Calculated properties

[MACE-MPA-0+D3(BJ) (machine-learned potential)] tetragonal AuH₄WNS₄ (space group I-4): formation energy = -0.47 eV per atom